| Crystal | Symmetry | System | Functional | Remark | Highest zone-center phonon [cm⁻¹] |
|---|---|---|---|---|---|
| LuWO$_4$ | Cmmm, No. 65 | - | hybrid DFT (HSE06) | without LO-TO splitting | 829 |
| C$_5$H$_{10}$N$_2$NiO$_8$ | P$\bar{1}$, No. 2 | - | BEEF-vdW | without LO-TO splitting | 3571 |
| SrPbCo$_4$C$_4$ | I422, No. 97 | - | DFT (PBEsol) | without LO-TO splitting | 950 |
| Sn$_6$GeSi$_5$ | P3m1, No. 156 | - | PET-MAD-S 1.6 (machine-learned potential) | without LO-TO splitting | 459 |
| MnAl$_6$Si$_2$ | P$\bar{6}$2m, No. 189 | - | MACE-MPA-0 (machine-learned potential) | without LO-TO splitting | 324 |
| Ga4AlInN6 | Cmmm | +0.8% uniaxial strain along [001] | PET-OMat-S (machine-learned potential) | without LO-TO splitting | 651 |
| CsNa$_2$PO$_4$ | I$\bar{4}$2m, No. 121 | - | DFT (PBEsol) | without LO-TO splitting | 960 |
| BeNi$_2$Si | P4/mmm, No. 123 | - | DFT (PBEsol) | without LO-TO splitting | 459 |
| Ta$_3$W$_4$ | R3m, No. 160 | - | EAM (force field) | without LO-TO splitting | 185 |
| SrRhHgGa$_2$ | P4/mmm, No. 123 | - | vdW-DF3-opt2 | without LO-TO splitting | 304 |
| LaRuMnSi2 | I-4m2 | - | PET-OMat-S (machine-learned potential) | without LO-TO splitting | 357 |
| Fe$_3$CuPtNi$_7$ | Pmmm, No. 47 | - | DFT (PBEsol) | without LO-TO splitting | 280 |
| B4P2NSb | P3m1 | - | PET-OMAD-S (machine-learned potential) | without LO-TO splitting | 969 |
| Cd$_3$In | Pm$\bar{3}$m, No. 221 | +2.4% (001) biaxial strain | SevenNet-l3i5 (machine-learned potential) | without LO-TO splitting | 79 |
| Hg$_3$SeTe$_2$ | I$\bar{4}$m2, No. 119 | under 6 GPa pressure | Stillinger-Weber (force field) | without LO-TO splitting | 226 |
| Fe$_{14}$AlSi | Cmmm, No. 65 | - | DFT (PBEsol) | without LO-TO splitting | 420 |